Calculated properties

At the r2SCAN on HSE06 geometries level, a Ti-for-Mg substitution neighboring a vacancy on the O sublattice (TiMg–VO) in magnesium oxide in Fm-3m (charge 0, spin 1, about C4v symmetry) shows a total magnesium spin population of 0.15 electrons, a total oxygen spin population of 0.22 electrons and a total titanium spin population of 1.63 electrons.